{"compound": "Ag2GaBS4(101) slab", "space_group": "No. 82", "system": "terminated by Ag over S, from the bulk band edges", "method": "DFT (r2SCAN)", "E_vac − E_CBM [eV]": 3.4}
{"compound": "β-LaSc3(BO3)4(10-11) slab", "system": "terminated by O over O and B, from the bulk band edges", "method": "DFT (r2SCAN)", "E_vac − E_CBM [eV]": 1.9}
{"compound": "Zn3BeO4(010) slab", "space_group": "No. 31", "system": "terminated by Zn2O2 over BeO, from the bulk band edges", "method": "hybrid DFT (HSE06)", "E_vac − E_CBM [eV]": 3.6}
{"compound": "CuAu-ordered In0.5Al0.5As(001) slab", "system": "terminated by half a plane of In over As, from the bulk band edges", "method": "r²SCAN+rVV10", "E_vac − E_CBM [eV]": 3.6}
{"compound": "YSc3O6(201) slab", "space_group": "No. 206", "system": "terminated by O over ScO, Sc and 4 O, from the bulk band edges", "method": "DFT (r2SCAN)", "E_vac − E_CBM [eV]": 1.4}
{"compound": "MgAlBO4", "space_group": "Pnma", "system": "(100) surface, ending in Mg over 2 O, from the bulk band edges", "method": "DFT (r2SCAN)", "E_vac − E_CBM [eV]": -1.5}
{"compound": "MgNiSnO4(110) slab", "space_group": "No. 74", "system": "terminated by half a plane of Mg over NiSnO4, from the bulk band edges", "method": "r²SCAN+U", "E_vac − E_CBM [eV]": 3.4}
{"compound": "AlPSe3S(1-11) slab", "space_group": "No. 1", "system": "terminated by half a plane of Se over S, from the bulk band edges", "method": "r²SCAN+rVV10", "E_vac − E_CBM [eV]": 5.2}
{"compound": "MnCrGeO6(101) slab", "space_group": "No. 102", "system": "terminated by O over Cr, O, O and Mn, from the bulk band edges", "method": "r²SCAN+U", "E_vac − E_CBM [eV]": 6.9}
{"compound": "BaCa6O(PO4)4(01-12) slab", "space_group": "No. 166", "system": "terminated by BaO over 2 O, from the bulk band edges", "method": "DFT (r2SCAN)", "E_vac − E_CBM [eV]": -0.3}
{"compound": "Sr5Sb3F", "space_group": "I4/mcm", "system": "(112) surface, ending in 2 Sr over Sr, from the bulk band edges", "method": "r²SCAN+rVV10", "E_vac − E_CBM [eV]": 1.6}
{"compound": "CuAu-ordered Ga0.5Al0.5N(100) slab", "system": "terminated by AlN over GaN, from the bulk band edges", "method": "hybrid DFT (HSE06)", "E_vac − E_CBM [eV]": 2.4}
{"compound": "YBO2Se(130) slab", "space_group": "No. 36", "system": "terminated by Se over O, from the bulk band edges", "method": "DFT (r2SCAN)", "E_vac − E_CBM [eV]": 3.5}
{"compound": "Si2BAs", "space_group": "I-42d", "system": "(001) surface, ending in BAs over 2 Si, from the bulk band edges", "method": "hybrid DFT (HSE06)", "E_vac − E_CBM [eV]": 4.6}
{"compound": "ordered Mg0.75Zn0.25Se(211) slab", "space_group": "No. 215", "system": "terminated by half a plane of Mg2Se2 over MgZnSe2, from the bulk band edges", "method": "hybrid DFT (HSE06)", "E_vac − E_CBM [eV]": 4.0}
{"compound": "CaCN2(010) slab", "space_group": "No. 62", "system": "terminated by CaCN2 over CaCN2, from the bulk band edges", "method": "hybrid DFT (HSE06)", "E_vac − E_CBM [eV]": 0.1}